low-density amorphous InGaZnO4 (5.24 g/cm³), O atom (bonded to 1 In, 1 Ga and 1 Zn at 1.86 to 2.21 Å), non-defective cell, melt-quench realization 5 | HSE06 on r2SCAN geometries (remark: such values missed their lab check; a learned potential made the glass) | ¹⁷O QCC (C_Q) 5.52 MHz